With r2SCAN, we obtain for Mg on the Si site adjacent to vanadium on the Si site in 4H-silicon carbide (4H polytype, charge -2, C1 symmetry, atom: the defect's Mg, with 4 C as neighbours) an on-site force constant (stiffest axis, with all other atoms held) of 14.7 eV/Å², an on-site force constant (middle axis, with all other atoms held) of 13.7 eV/Å² and an on-site force constant (softest axis, with all other atoms held) of 12.9 eV/Å². With r2SCAN, we obtain for an interstitial H atom adjacent to an interstitial H atom (H_{i}–H_{i}) in boron nitride (F-43m, no. 216) (charge 0, C3v symmetry, atom: the defect's H nearest to B, with 1 B as neighbours) an on-site force constant (stiffest axis, with all other atoms held) of 37.2 eV/Å², an on-site force constant (middle axis, with all other atoms held) of 12.4 eV/Å², an on-site force constant (softest axis, with all other atoms held) of 12.2 eV/Å² and a harmonic zero-point energy with H less that with D of 121 meV. Calculations on a substitutional N impurity (N_{C}) in diamond (carbon) (charge -1, C3v symmetry, atom: the defect's N, with 3 C as neighbours) with r2SCAN yield an on-site force constant (stiffest axis, with all other atoms held) of 53.6 eV/Å², an on-site force constant (middle axis, with all other atoms held) of 51.8 eV/Å² and an on-site force constant (softest axis, with all other atoms held) of 24.5 eV/Å². Calculations on O on the F site adjacent to the F vacancy (O_{F}–V_{F}) in fluorite calcium fluoride (charge -1, C2v symmetry, atom: the defect's O, with 4 Ca as neighbours) with r2SCAN yield an on-site force constant (stiffest axis, with all other atoms held) of 10.8 eV/Å², an on-site force constant (middle axis, with all other atoms held) of 9.85 eV/Å² and an on-site force constant (softest axis, with all other atoms held) of 8.81 eV/Å². Calculations on Mg on the Ga site (Mg_{Ga}) in alpha-gallium nitride (charge -1, C3v symmetry, atom: the defect's Mg, with 4 N as neighbours) with r2SCAN yield an on-site force constant (stiffest axis, with all other atoms held) of 14.4 eV/Å², an on-site force constant (middle axis, with all other atoms held) of 14.4 eV/Å² and an on-site force constant (softest axis, with all other atoms held) of 13.1 eV/Å². Calculations on N on the O site adjacent to the In vacancy (N_{O}–V_{In}) in IGZO (P2/m, no. 10) (Ga and Zn ordered in rows, charge +1, C1 symmetry, atom: the defect's N, with 2 O as neighbours) with r2SCAN (remark: the defect has a further local mode, which wasn't calculated) yield an on-site force constant (stiffest axis, with all other atoms held) of 35.1 eV/Å², an on-site force constant (middle axis, with all other atoms held) of 21.5 eV/Å² and an on-site force constant (softest axis, with all other atoms held) of 3.19 eV/Å². Calculations on C on the O site adjacent to Sr on the Hf site (C_{O}–Sr_{Hf}) in ferroelectric orthorhombic hafnium oxide (charge -1, at a 3-fold site of O, C1 symmetry, atom: the defect's C, with 1 O, 3 Hf and 1 Sr as neighbours) with r2SCAN yield an on-site force constant (stiffest axis, with all other atoms held) of 28.7 eV/Å², an on-site force constant (middle axis, with all other atoms held) of 19.1 eV/Å² and an on-site force constant (softest axis, with all other atoms held) of 7.25 eV/Å². Calculations on Si on Sb's site in zinc-blende GaSb (F-43m) (charge -1, Td symmetry, atom: the defect's Si, with 4 Ga as neighbours) with r2SCAN yield an on-site force constant (stiffest axis, with all other atoms held) of 10.6 eV/Å², an on-site force constant (middle axis, with all other atoms held) of 10.6 eV/Å² and an on-site force constant (softest axis, with all other atoms held) of 10.6 eV/Å². Calculations on P on the O site (P_{O}) in monoclinic gallium oxide (charge +1, at a 3-fold site of O, Cs symmetry, atom: the defect's P, with 1 O and 3 Ga as neighbours) with r2SCAN yield an on-site force constant (stiffest axis, with all other atoms held) of 26.9 eV/Å², an on-site force constant (middle axis, with all other atoms held) of 23.3 eV/Å² and an on-site force constant (softest axis, with all other atoms held) of 23.1 eV/Å². With r2SCAN, we obtain for C on the O site adjacent to Y on the Zr site (C_{O}–Y_{Zr}) in monoclinic zirconia (P21/c, no. 14) (charge -1, at a 4-fold site of O, C1 symmetry, atom: the defect's C, with 1 O, 3 Zr and 1 Y as neighbours) an on-site force constant (stiffest axis, with all other atoms held) of 26.6 eV/Å², an on-site force constant (middle axis, with all other atoms held) of 17.6 eV/Å² and an on-site force constant (softest axis, with all other atoms held) of 12.4 eV/Å². Calculations on a P antisite on the In site adjacent to a P antisite on the In site (P_{In}–P_{In}) in zincblende indium phosphide (charge 0, C1 symmetry, atom: the defect's P with the shorter distance to its nearest P, with 3 P as neighbours) with r2SCAN (remark: further local modes may be missing) yield an on-site force constant (stiffest axis, with all other atoms held) of 13.8 eV/Å², an on-site force constant (middle axis, with all other atoms held) of 10.3 eV/Å² and an on-site force constant (softest axis, with all other atoms held) of 6.09 eV/Å². Calculations on Mg on the Al site adjacent to an interstitial H atom (Mg_{Al}–H_{i}) in rhombohedral perovskite lanthanum aluminate (charge 0, C1 symmetry, atom: the defect's Mg, with 1 H and 6 O as neighbours) with r2SCAN (remark: may depend on the cell's size and k-points) yield an on-site force constant (stiffest axis, with all other atoms held) of 20.6 eV/Å², an on-site force constant (middle axis, with all other atoms held) of 16.6 eV/Å² and an on-site force constant (softest axis, with all other atoms held) of 15.4 eV/Å². Calculations on the Ga vacancy adjacent to an interstitial H atom (V_{Ga}–H_{i}) in CuAu-I ordered In0.5Ga0.5As (In and Ga in alternate (001) planes (the real alloy is mostly random), charge -2, Cs symmetry, atom: the defect's H, with 1 As as neighbours) with r2SCAN yield an on-site force constant (stiffest axis, with all other atoms held) of 17.3 eV/Å², an on-site force constant (middle axis, with all other atoms held) of 1.17 eV/Å², an on-site force constant (softest axis, with all other atoms held) of 0.90 eV/Å² and a harmonic zero-point energy with H less that with D of 58 meV. With r2SCAN, we obtain for Al on the Si site adjacent to Al on the Si site (Al_{Si}–Al_{Si}) in hafnium silicate (I41/amd, no. 141) (charge 0, C1 symmetry, atom: the defect's O, with 1 O, 1 Al and 2 Hf as neighbours) an on-site force constant (stiffest axis, with all other atoms held) of 24.4 eV/Å², an on-site force constant (middle axis, with all other atoms held) of 21.6 eV/Å² and an on-site force constant (softest axis, with all other atoms held) of 6.74 eV/Å². With r2SCAN, we obtain for F on the O site adjacent to an interstitial H atom (F_{O}–H_{i}) in wurtzite beryllium oxide (charge 0, Cs symmetry, atom: the defect's F, with 2 Be and 1 H as neighbours) an on-site force constant (stiffest axis, with all other atoms held) of 19.9 eV/Å², an on-site force constant (middle axis, with all other atoms held) of 17.9 eV/Å² and an on-site force constant (softest axis, with all other atoms held) of 3.85 eV/Å². With r2SCAN, we obtain for N on O's site next to P on Si's site in ZrSiO4 (I41/amd) (charge -2, Cs symmetry, atom: the defect's N, with 1 P, 2 Zr and 2 O as neighbours) an on-site force constant (stiffest axis, with all other atoms held) of 50.8 eV/Å², an on-site force constant (middle axis, with all other atoms held) of 20.8 eV/Å² and an on-site force constant (softest axis, with all other atoms held) of 5.42 eV/Å². With r2SCAN, we obtain for B on the Ga site adjacent to an interstitial H atom (B_{Ga}–H_{i}) in cubic gallium arsenide (charge +1, Cs symmetry, atom: the defect's B, with 4 As as neighbours) (remark: the structure may be metastable in r2SCAN) an on-site force constant (stiffest axis, with all other atoms held) of 10.6 eV/Å², an on-site force constant (middle axis, with all other atoms held) of 10.2 eV/Å² and an on-site force constant (softest axis, with all other atoms held) of 9.22 eV/Å². Calculations on the Ge vacancy adjacent to an interstitial H atom (V_{Ge}–H_{i}) in α-quartz germanium dioxide (charge -3, C1 symmetry, atom: the defect's H, with 1 O as neighbours) with r2SCAN yield an on-site force constant (stiffest axis, with all other atoms held) of 16.9 eV/Å², an on-site force constant (middle axis, with all other atoms held) of 6.04 eV/Å², an on-site force constant (softest axis, with all other atoms held) of 3.50 eV/Å² and a harmonic zero-point energy with H less that with D of 77 meV. With r2SCAN, we obtain for Mg on the Ti site adjacent to N on the O site (Mg_{Ti}–N_{O}) in anatase (titanium dioxide) (charge 0, C1 symmetry, atom: the defect's N, with 1 O and 2 Ti as neighbours) an on-site force constant (stiffest axis, with all other atoms held) of 28.6 eV/Å², an on-site force constant (middle axis, with all other atoms held) of 22.7 eV/Å² and an on-site force constant (softest axis, with all other atoms held) of 2.79 eV/Å². With r2SCAN, we obtain for Al on Ge's site next to N on Ge's site in diamond-cubic Ge (Fd-3m) (at the measured lattice, charge 0, C3v symmetry, atom: the defect's Al, with 1 N and 3 Ge as neighbours) an on-site force constant (stiffest axis, with all other atoms held) of 10.3 eV/Å², an on-site force constant (middle axis, with all other atoms held) of 9.22 eV/Å² and an on-site force constant (softest axis, with all other atoms held) of 9.21 eV/Å². Calculations on a vacancy of Te next to interstitial H in ZnTe (F-43m) (charge +1, C2v symmetry, atom: the defect's H, with 2 Zn as neighbours) with r2SCAN yield an on-site force constant (stiffest axis, with all other atoms held) of 4.37 eV/Å², an on-site force constant (middle axis, with all other atoms held) of 1.95 eV/Å², an on-site force constant (softest axis, with all other atoms held) of 1.38 eV/Å² and a harmonic zero-point energy with H less that with D of 44 meV. With r2SCAN, we obtain for Si on Y's site next to interstitial H in cubic Y2O3 (Ia-3) (charge +2, C1 symmetry, atom: the defect's H, with 1 O and 3 Y as neighbours) an on-site force constant (stiffest axis, with all other atoms held) of 38.0 eV/Å², an on-site force constant (middle axis, with all other atoms held) of 3.17 eV/Å², an on-site force constant (softest axis, with all other atoms held) of 2.91 eV/Å² and a harmonic zero-point energy with H less that with D of 89 meV. With r2SCAN, we obtain for N on the O site adjacent to Sb on the Sn site (N_{O}–Sb_{Sn}) in rutile tin dioxide (charge 0, Cs symmetry, atom: the defect's N, with 1 Sb and 2 Sn as neighbours) an on-site force constant (stiffest axis, with all other atoms held) of 35.8 eV/Å², an on-site force constant (middle axis, with all other atoms held) of 24.9 eV/Å² and an on-site force constant (softest axis, with all other atoms held) of 4.03 eV/Å². Calculations on P on Se's site next to a vacancy of Se in 2H-WSe2 (P63/mmc) (2H polytype, at the measured lattice, charge -1, C1 symmetry, atom: the defect's P, with 3 W as neighbours) with r2SCAN yield an on-site force constant (stiffest axis, with all other atoms held) of 14.8 eV/Å², an on-site force constant (middle axis, with all other atoms held) of 12.9 eV/Å² and an on-site force constant (softest axis, with all other atoms held) of 10.4 eV/Å². With r2SCAN, we obtain for a substitutional Al impurity adjacent to an interstitial Cr atom (Al_{Si}–Cr_{i}) in diamond cubic silicon (Fd-3m, no. 227) (charge +1, Cs but nearly C3v symmetry, atom: the defect's Al, with 4 Si and 1 Cr as neighbours) (remark: a nearby empty level may soften the modes too much) an on-site force constant (stiffest axis, with all other atoms held) of 19.1 eV/Å², an on-site force constant (middle axis, with all other atoms held) of 7.18 eV/Å² and an on-site force constant (softest axis, with all other atoms held) of 4.83 eV/Å². Calculations on C on the N site adjacent to C on the N site (C_{N}–C_{N}) in w-aluminum nitride (charge +4, Cs symmetry, atom: one of the defect's two C, with 1 C and 2 Al as neighbours) with r2SCAN yield an on-site force constant (stiffest axis, with all other atoms held) of 75.0 eV/Å², an on-site force constant (middle axis, with all other atoms held) of 12.3 eV/Å² and an on-site force constant (softest axis, with all other atoms held) of 2.75 eV/Å². Calculations on C on the O site adjacent to Si on the Hf site (C_{O}–Si_{Hf}) in ordered Hf0.5Zr0.5O2 (Pc, no. 7) (polar orthorhombic phase, Hf and Zr in alternate (001) planes, charge -2, at a 4-fold site of O, C1 symmetry, atom: the defect's C, with 1 Si, 2 Zr, 1 Hf and 2 O as neighbours) with r2SCAN (remark: the structure may be metastable in r2SCAN) yield an on-site force constant (stiffest axis, with all other atoms held) of 29.3 eV/Å², an on-site force constant (middle axis, with all other atoms held) of 15.9 eV/Å² and an on-site force constant (softest axis, with all other atoms held) of 14.4 eV/Å².